DFT results

Q: What does r²SCAN give for In3Ga2P3Sb2 (space group R3m) (+3% strain along the [1-100] axis, no transverse cell relaxation) (remark: without LO-TO splitting)?
A: The highest Γ-point phonon frequency is 346 1/cm.

Task: estimate the LDA (VWN) result for CdHg3Te4 (space group Amm2) (remark: doubtful: it includes the strain energy of another functional's geometry).
Answer: mixing energy relative to CdTe and HgTe in the P42/mnm structure 3.120 meV per atom

Task: estimate the HSE06 result for zincite (ZnO) (sheared by +4.5% between the [1-100] and [11-20] axes).
Answer: calculated min. direct gap 2.452 eV, energy relative to the unstrained structure 3.458 meV per atom and shear stress σs 2.067 GPa
Experimentally, unstrained ZnO (P63mc) has a band gap of 3.2 eV (300 K).

Task: estimate the TM result for moganite (SiO2) ((100) biaxial strain, ε = -1.5%).
Answer: energy relative to the unstrained structure 1.752 meV per atom and average in-plane normal stress (+ tensile, − compressive) -1.191 GPa